| compound | case | theory | remark | Δ$_{r}$E for separately adsorbed species [eV] |
|---|---|---|---|---|
| decomposition of adsorbed CCO to adsorbed CO and adsorbed atomic carbon on the Mo(111) surface | - | optB88-vdW//rev-vdW-DF2 | not checked against measurements | 0.54 |
| reaction Ru(PhEt)(chd)* → Ru(PhEt)* + chd* on Ru(10-15) | PhEt: ethylbenzene, chd: 1,3-cyclohexadiene | rev-vdW-DF2 | this method puts whole depositions too far uphill; a bond is so stretched that an adsorbate may be little more than its pieces | -0.82 |